Computed values

With r²SCAN+rVV10, we obtain for wurtzite GaN co-doped with Mg (16.7% of cation sites) and Ti (16.7% of cation sites) (cell relaxed to zero stress, single Ga32Mg8Ti8N48 SQS, lowest-energy polarization inversion path found with no imposed uniformity, 48 f.u.) (remark: not checked against measurements) an energy barrier to polarisation reversal, ΔEb of 93.5 meV per formula unit.